Simulation summary

1. TiW6Re3 in P4/mmm: r2SCAN meta-GGA K0 315 GPa
2. magnesium thioaluminate in Cmcm: r2SCAN meta-GGA K0 35 GPa
3. Ni4V2O9 in P-3c1: r²SCAN+U K0 197 GPa
4. LaGdCuTiO6 in P21/m: r²SCAN+U K0 161 GPa
5. Nb3TeI3Cl4 in P3m1: r²SCAN+rVV10 K0 26 GPa
6. MoRuGe in F-43m: r²SCAN+rVV10 K0 219 GPa
7. LiPtSe in F-43m: r²SCAN+rVV10 K0 93 GPa
8. HgAsP in Pna21: r²SCAN+rVV10 K0 55 GPa
9. InTa2AsSe2 in P-6m2: r²SCAN+rVV10 K0 73 GPa
10. ZnAlAsSe in Pmn21: r²SCAN+rVV10 K0 71 GPa
11. RbCoMnO4 in P21/m: r²SCAN+U K0 94 GPa
12. Ga15P5Se11 in Cm: r²SCAN+rVV10 K0 42 GPa
13. CoNi6Cu in Fm-3m: r2SCAN meta-GGA K0 214 GPa
14. Sn6GeAs7 in R-3: r2SCAN meta-GGA K0 73 GPa
15. Ta9Ru7 in Pm-3m: r2SCAN meta-GGA K0 257 GPa
16. Ba5ZrNb3O13 in I4mm: r2SCAN meta-GGA K0 152 GPa
17. Rb2HgZn2GeTe6 in C2/c: r2SCAN meta-GGA K0 22 GPa
18. Ni3O4 in Cmmm: r²SCAN+U K0 165 GPa
19. gamma-ferric oxyhydroxide in Cmc21: r²SCAN+U+rVV10 K0 101 GPa [experiment: FeO(OH) (goethite, Pnma): bulk modulus 129 GPa (powder, 298 K, synchrotron XRD)]
20. RePt2 in P63/mmc: r2SCAN meta-GGA K0 301 GPa
21. CaLaO2(O2) in Cm: r2SCAN meta-GGA K0 68 GPa
22. Lu2AgAsTe2 in R-3m: r²SCAN+rVV10 K0 66 GPa
23. Li3Zr2TiRh3Sn2Ge in I-4m2: r²SCAN+rVV10 K0 143 GPa
24. Ru4Pd2Ag7Zn2Ge3 in P4/mmm: DFT (PBEsol) K0 159 GPa